When gaseous ZrCl2I⁺ (cation of: dichloroiodozirconium) is calculated with ωB97M-V//ωB97X-D3(BJ), the ground-state spin multiplicity is 1. When a H interstitial (H_i) in InGaZnO4 (IGZO) (P2/m, No. 10) (no cation disorder, lowest-energy defect geometry at each charge) is calculated with hybrid DFT (HSE06) (remark: not checked against measurements), the relaxation volume (charge +1, Fermi level at the valence band top) is 6.1 Å³, the relaxation volume (charge +1, Fermi level at the conduction band bottom) is 9.8 Å³, the slope of the formation energy with tensile biaxial strain in the (001) plane (charge +1, Fermi level at the valence band top) is 64 meV/% and the slope of the formation energy with tensile strain under uniaxial stress along [100] (charge +1, Fermi level at the valence band top) is 2 meV/%. We ran transition-state theory on rev-vdW-DF2//r2SCAN+rVV10 on dicarbonyl(cyclopentadienyl)(ethyl)ruthenium adsorbed on bare Ru(0001) (1.01 nm² cell) (remark: this method missed its lab check on desorption) and found that its Arrhenius activation energy of molecular desorption (250 °C) is 2.69 eV, its log10 of the rate constant of molecular desorption in s⁻¹ (150 °C) is -12.3, its log10 of the rate constant of molecular desorption in s⁻¹ (250 °C) is -6.1, its log10 of the rate constant of molecular desorption in s⁻¹ (350 °C) is -2.0 and its log10 of the rate constant of molecular desorption in s⁻¹ (450 °C) is 1.0. When the reaction H* + H* → H2(g) (recombinative desorption) at neighbouring atoms of two dimers in one row (Ge-H and Ge-H) on Si0.5Ge0.5(001)-2×1 with H surface coverage, in-plane lattice constant fixed to that of Si (ε = −2.0%) (A = 2.36 nm² per surface cell) is calculated with r2SCAN+rVV10 (remark: not checked against measurements; one random arrangement of the alloy), the reaction energy (to the separated products) is 1.75 eV, the reaction energy (to the adsorbed products, before desorption) is 1.71 eV and the desorption energy of the gaseous product is 0.05 eV. We ran ωB97M-V//ωB97X-D3(BJ) on Cl⁻ formation from gas-phase HfCl3(NC4H8)⁻ by neutral loss of HfCl2(NC4H8) (ligand: pyrrolidino) (remark: not checked against measurements) and found that its dissociation energy at 0 K is 2.34 eV. We ran DFT (r2SCAN) on an O atom (neighbours Zn at 1.94 Å (which has 4 O), In at 2.13 Å (5 O), In at 2.27 Å (4 O), In at 2.38 Å (5 O); 3.78 Å from the defect) at an O vacancy (charge 0; the missing O was bonded to 2 In and 1 Ga; nearest metals In at 2.0 Å, In at 2.4 Å, Ga at 2.6 Å, Zn at 3.1 Å and In at 3.8 Å) in amorphous indium gallium zinc oxide with an atomic ratio of In:Ga:Zn = 1:1:2 (remark: such values missed their lab check; a learned potential made the glass) and found that its quadrupole coupling C_Q of ¹⁷O is 2.08 MHz and its field-gradient asymmetry η is 0.52. When monoclinic Hf0.5Zr0.5O2 (P21/c) alloyed with Y and Ta at 6.25% and 6.25% of the metal sites, respectively (film constrained in plane to the (001) net of the polar phase, biaxially strained by 0%, own lowest-energy orientation, alloy modeled by one Hf14Zr14Y2Ta2O64 SQS) is calculated with r2SCAN+rVV10, the effective coordination number of Y is 6.7, the mean bond length of Y is 2.247 Å, the effective coordination number of Hf is 6.7, the mean bond length of Hf is 2.127 Å, the effective coordination number of Zr is 6.7 and the mean bond length of Zr is 2.140 Å. We ran RPBE on rescaled r2SCAN geometries on a freestanding 0.78 nm (001) film of MoSi2 (molybdenum disilicide) (I4/mmm, No. 139) (slab of 6 atomic layers cleaved to leave Si 1.29 Å above the underlying Mo plane on each face, upper face carrying an ordered array of 9.7 N adatoms per nm²) and found that its density of states at the Fermi level (per atom of the conductor) is 0.586 states/(eV atom). We ran PBE0-D3(BJ)//ωB97X-D3(BJ) on the gas-phase oxygen transfer PtCl2(CO) + N2O → PtOCl2(CO) + N2 (remark: the same calculation in ωB97M-V missed its lab check on activation energies; strong spin-orbit coupling is left out) and found that its activation enthalpy at 298 K (from separated reactants, singlet path) is 122.6 kJ/mol. We ran r2SCAN+rVV10 with PBEsol's Born charges and ε∞ on Ruddlesden-Popper Sr2TiO4 with 1 K for Sr and 1 Ta for Ti in 4 formula units (lowest arrangement found, stress-free, space group Pmm2, the ideal Ruddlesden-Popper cell's axes a ≤ b, single domain at 0 K and fixed strain) (remark: this method missed its lab check) and found that its permittivity between fields of ±1 MV/cm (along b) is 72.6, its polarization induced by 1 MV/cm (along b) is 6.34 μC/cm² and its energy density stored at 1 MV/cm (along b) is 3.04 J/cm³. When the short-circuited W(110)/Pca2_1-Hf0.5Zr0.5O2(001)/W(110) heterostructure (8 cation planes thick, ordered alloy, bcc W strained to fit the film, abrupt single-domain model, polarization counted from cubic fluorite, with 1 O added for each outermost cation at its top interface, polarized toward the top interface) is calculated with r2SCAN+rVV10 (remark: not checked against measurements; includes any change in the interface's reconstruction), the energy change from the stoichiometric interface (relative to O2 at 0 K, uncorrected) is -4.11 eV per O added. When the (9 9 -2) surface plane of Mo (molybdenum) (Im-3m, No. 229) (unreconstructed (110) vicinal) is calculated with DFT-PBEsol (remark: not checked against measurements), the surface energy is 3.3 J/m².